Simulation summary

With rev-vdW-DF2//r2SCAN+rVV10, we obtain for the etch step H2O2(g) → H2O (near the surface, with no covalent bond to it) + O (on its neighbour Si and the site's own Si), with the surface's Si-Si (the named bond) parted (the first reaction of H2O2 near the Si-Si back bond of (*Si)2Si(OH)2; once the site has reacted with 1 H2O) on dimer-reconstructed Si(100)-(2×1) surface with each dimer atom capped by one H (1.18 nm² surface cell) (remark: r2SCAN+rVV10 missed its lab check on barriers; another bond may react more easily) a ΔE‡ relative to the adsorbed state of 0.62 eV, a transition-state energy vs. reactants at infinite separation of 0.06 eV and an energy barrier for the back reaction of 5.47 eV.